- germanium(oP32): r2SCAN shifted to the HSE06 gap n(0) 3.84, high-frequency dielectric constant ε_∞ 14.7, refractive index at a wavelength of 589 nm 5.03, long-wavelength birefringence 0.102, optical anisotropy Δn (589 nm) 0.333, absorption threshold for vertical transitions at α = 1 μm⁻¹ 1.45 eV [observed: Ge (Fd-3m): electronic permittivity 15.8 (table mostly at 300 K); Ge (diamond, Fd-3m): refractive index 4 (300 K)]
- CrPdPt6 (P4/mmm): r²SCAN (remark: metallic, and in good metals electrons carry most of the heat) B/G 3.11, longitudinal sound velocity v_L 4.34 km s⁻¹, S-wave velocity V_S 2.06 km s⁻¹, average sound speed v_avg 2.32 km s⁻¹, T_D 280 K, κ_min 0.77 W/(m·K)
- Pb3AlF9·H2O (P-1): r²SCAN C11 79.7 GPa, C12 43.6 GPa, C13 46.5 GPa, C22 73.1 GPa, C23 48.5 GPa, C33 80.8 GPa
- FeZn15 (P-6m2): r²SCAN net magnetization 0.0 Bohr magnetons per atom
- URh6Si4 (P-6m2): r²SCAN 450 nm reflectance 49 %, 550 nm reflectance 53 %, 633 nm reflectance 56 %, 650 nm reflectance 56 %
- Na2W4O13 (C2/m): r²SCAN electron effective mass 0.77 mₑ
- LaYPd4Sn2 (R-3m): r²SCAN E_form -0.9 eV atom⁻¹
- K3Na2LiI6 (C2/m): r2SCAN+rVV10 shortest Li–I bond length 3.12 Å, shortest Na–I bond length 3.22 Å, shortest K–I bond length 3.43 Å
- Li3AgBr4 (Pmn21): r2SCAN+rVV10 shifted to the HSE06 gap index of refraction for a-polarized light (589 nm) 1.77, RI at 589 nm (along b) 1.77, c-axis refractive index at 589 nm 1.78
- TbCr6Ge6 (Amm2): r²SCAN Fermi-level DOS projected onto Tb 5d orbitals (per eV per Tb atom) 0.41, Fermi-level DOS projected onto Cr 3d orbitals (per eV per Cr atom) 0.45, Fermi-level DOS projected onto Ge 4s orbitals (per eV per Ge atom) 0.027, Fermi-level DOS projected onto Ge 4p orbitals (per eV per Ge atom) 0.12
- ordered Ba0.25Sr0.75Cu (P3m1): r2SCAN+rVV10 plasma energy 3.16 eV, square root of the mean-square Fermi velocity 4.85 ×10⁵ m/s, ρ_0λ product 26.4 ×10⁻¹⁶ Ω m², minimum plasma energy ħω_p 3.14 eV, largest principal plasma frequency 3.18 eV, ρ_0λ along the best axis 26.1 ×10⁻¹⁶ Ω m²
- Hf2NbCo2 (Immm): r²SCAN C44 39.9 GPa, C55 43.5 GPa, C66 49.7 GPa
- IrICl2 (P-1): HSE theoretical E_gap 2.6 eV
- EuSnF7 (P21): r²SCAN energy separation to the next valence band of the same spin 0.00 eV, energy separation between the spin-up and spin-down valence-band maxima 1.10 eV
- CsKTl2Br4 (P2/m): r2SCAN+rVV10 E_form -1.4 eV atom⁻¹
- V2ReSi (Ama2): r²SCAN plasma energy 4.18 eV, square root of the mean-square Fermi velocity 4.15 ×10⁵ m/s, ρ_0λ product 11.9 ×10⁻¹⁶ Ω m², minimum plasma energy ħω_p 4.09 eV, largest principal plasma frequency 4.23 eV, ρ_0λ along the best axis 11.5 ×10⁻¹⁶ Ω m²
- Sr3Mg2Ag4 (C2/m): r²SCAN C44 19.2 GPa, C55 13.3 GPa, C66 15.4 GPa, C15 0.5 GPa, C25 3.6 GPa, C35 0.3 GPa
- Rh4Zn3Ge (R-3m): r²SCAN mean imaginary part of the interband dielectric function from 800 to 2500 nm 17
- LaIrPtIn5 (Imm2): r²SCAN E_form -0.6 eV atom⁻¹
- ScNbPd2Sn2 (Pmn21): r²SCAN shortest Nb–Pd bond length 2.61 Å, shortest Pd–Sn bond length 2.67 Å, shortest Sc–Pd bond length 2.73 Å
- Nb6RuZn (I4/mmm): r²SCAN volume-normalized absorption cross section of a small nanosphere in water (400–700 nm) 11 μm²/μm³, volume-normalized absorption cross section of a small nanosphere in water (700–1350 nm) 3.3 μm²/μm³
- Sc2MgNbC (P4/mmm): r²SCAN 450 nm reflectance 40 %, 550 nm reflectance 46 %, 633 nm reflectance 48 %, 650 nm reflectance 47 %
- Sc4PtIn3 (P4/mmm): r²SCAN worst-axis resistivity scaling figure of merit ρ_0 × λ 30.5 ×10⁻¹⁶ Ω m²
- NaHg2GaF8 (P2/m): r²SCAN electron occupation of the 5d subshell per mercury atom 9.9, band center ε_5d − E_VBM of occupied Hg states -3.57 eV, electron occupation of the 4s subshell per gallium atom 0.4, band center ε_4s − E_VBM of occupied Ga states -5.91 eV, electron occupation of the 4p subshell per gallium atom 0.5, band center ε_4p − E_VBM of occupied Ga states -3.70 eV